First-principles data

GGA-PBEsol predicts that the (110) surface of CoGa2Al6 (Immm) (13.5 Å film) has a N(E) within ~0.2 eV of EF of 0.237 states/eV per atom.
vdW-DF2 gives a (1 1 0)-oriented surface of ZnNb2Hf2 (I4/mmm, No. 139) (7.0 Å slab) a N(E) within ~0.2 eV of EF of 1.159 states/eV per atom.
OFR2 gives an ultrathin sheet of Ta2S (P4/nmm, No. 129) (1 layer thick) a N(E) within ~0.2 eV of EF of 0.699 states/eV per atom.
HSE gives a (11-20)-oriented surface of Pd2LaBaSb2 (P-3m1, No. 164) (9.1 Å slab) (remark: doubtful) a N(E) within ~0.2 eV of EF of 0.446 states/eV per atom.
TM gives a (1 1 1)-oriented surface of In2Pd (Fm-3m, No. 225) (7.3 Å slab) (remark: doubtful) a N(E) within ~0.2 eV of EF of 0.486 states/eV per atom.
HLE17 predicts that Au2GeBi2 (P-1, No. 2) has a N(E) within ~0.2 eV of EF of 0.424 states/eV per atom.
HISS predicts that Ag2W5 (C2/m, No. 12) has a N(E) within ~0.2 eV of EF of 0.370 states/eV per atom.
HSE03 predicts that the (100) surface of Mn3B4 (Immm) (4.4 Å film) has a N(E) within ~0.2 eV of EF of 0.242 states/eV per atom, a spin polarisation near the Fermi level of 7.99 % and a max. atomic spin moment ms of 3.605 μ_B.
GGA-PBEsol predicts that In4RhSc5 (P4/mmm, No. 123) (remark: doubtful) has a N(E) within ~0.2 eV of EF of 0.602 states/eV per atom and a spin polarisation near the Fermi level of 7.86 %.
r2SCAN+SOC gives a (0001)-oriented surface of Al4Pt2Co (R-3m, No. 166) (6.8 Å slab) (remark: doubtful: the average over energy may be far from the value at the Fermi level itself, and can even change the other way) a N(E) within ~0.2 eV of EF of 0.205 states/eV per atom.
GGA-PBEsol gives a (1 1 0)-oriented surface of NiPd4Mg5 (P4/mmm, No. 123) (8.5 Å slab) (remark: doubtful) a N(E) within ~0.2 eV of EF of 0.397 states/eV per atom.
GGA-PBEsol predicts that a (1 0 1)-oriented surface of hafnium diantimonide (I4/mcm, No. 140) (6.8 Å slab) has a N(E) within ~0.2 eV of EF of 0.581 states/eV per atom.
GGA-PBEsol gives CoIr4Ru4 (I4/mmm, No. 139) a N(E) within ~0.2 eV of EF of 0.913 states/eV per atom, a Hill shear modulus of 229.8 GPa, an E_VRH of 567.3 GPa, an elastic stiffness constant C11 of 695.3 GPa, an elastic stiffness constant C12 of 145.7 GPa and an elastic stiffness constant C13 of 235.1 GPa.
r2SCAN+rVV10 gives a (10-10)-oriented surface of NbLi2F6 (P-31m, No. 162) (12.8 Å slab) a N(E) within ~0.2 eV of EF of 1.461 states/eV per atom.
r²SCAN predicts that a (10-11)-oriented surface of AlCu4 (P-3m1, No. 164) (9.0 Å slab) has a N(E) within ~0.2 eV of EF of 0.367 states/eV per atom.
WC predicts that a (1 1 0)-oriented surface of SnPd5 (C2/m, No. 12) (10.8 Å slab) has a N(E) within ~0.2 eV of EF of 0.806 states/eV per atom.
HSE06+D3(BJ) gives an ultrathin sheet of Mo2W2NbS10 (Cm, No. 8) (1 layer thick) a N(E) within ~0.2 eV of EF of 0.158 states/eV per atom.
HISS predicts that a thin (10-10)-oriented layer of CuCoRu (ca. 9 Å thick) has a N(E) within ~0.2 eV of EF of 0.342 states/eV per atom, a spin polarisation near the Fermi level of -12.88 % and a max. atomic spin moment ms of 2.360 μ_B.
HSE predicts that the (100) surface of PdZrAs2 (P4/nmm) (9.7 Å film) has a N(E) within ~0.2 eV of EF of 0.364 states/eV per atom.
HISS gives a (0 0 1)-oriented surface of AgSr8 (I4/mmm, No. 139) (8.8 Å slab) (remark: doubtful) a N(E) within ~0.2 eV of EF of 0.863 states/eV per atom.
LDA (VWN) predicts that the (100) surface of CaAg2Sn (Pmmn) (12.2 Å film) has a N(E) within ~0.2 eV of EF of 0.386 states/eV per atom.
GGA-PBEsol predicts that a (0 1 0)-oriented surface of Sc3P (Pnma, No. 62) (4.1 Å slab) has a N(E) within ~0.2 eV of EF of 1.525 states/eV per atom.
HSE gives a (1 1 0)-oriented surface of NiCoGe (Pmc21, No. 26) (10.0 Å slab) a N(E) within ~0.2 eV of EF of 0.234 states/eV per atom, a spin polarisation near the Fermi level of 4.23 % and a max. atomic spin moment ms of 1.905 μ_B.
r²SCAN predicts that a (0001)-oriented surface of Mo2W3Ta2 (R-3m, No. 166) (12.9 Å slab) has a N(E) within ~0.2 eV of EF of 0.780 states/eV per atom.
GGA-PBEsol predicts that a (11-20)-oriented surface of In3Pd4Mg2 (P-3m1, No. 164) (4.5 Å slab) (remark: doubtful) has a N(E) within ~0.2 eV of EF of 0.482 states/eV per atom.
GGA-PBEsol predicts that Zn4Au2Mg3 (C2/m, No. 12) has a N(E) within ~0.2 eV of EF of 0.312 states/eV per atom.
GGA-PBEsol gives a (1 1 0)-oriented surface of Pt4Mo (I4/mmm, No. 139) (7.7 Å slab) a N(E) within ~0.2 eV of EF of 1.134 states/eV per atom.
HSE predicts that a (0 0 1)-oriented surface of GaMnSi (I4/mmm, No. 139) (9.2 Å slab) has a N(E) within ~0.2 eV of EF of 0.266 states/eV per atom.
r²SCAN gives a (1 1 1)-oriented surface of RhCa2 (Fm-3m, No. 225) (7.9 Å slab) a N(E) within ~0.2 eV of EF of 0.801 states/eV per atom.
BEEF-vdW predicts that a (1 1 0)-oriented surface of Zn8Pd (I4/mmm, No. 139) (11.5 Å slab) has a N(E) within ~0.2 eV of EF of 0.326 states/eV per atom.
HISS+SOC gives a (0 1 0)-oriented surface of NiTaP (Pnma, No. 62) (3.6 Å slab) a N(E) within ~0.2 eV of EF of 0.185 states/eV per atom.
MS0 predicts that a thin (001)-oriented layer of Ag4Zr (≈14-Å-thick layer, film plane {110} in the underlying cubic frame, outermost Ag exchanged for Au) has a N(E) within ~0.2 eV of EF of 0.413 states/eV per atom.